{"formula": "CoGeNS2", "sg": "Pmn21", "xc": "r2SCAN+rVV10", "volume [Å³ per atom]": 14.8}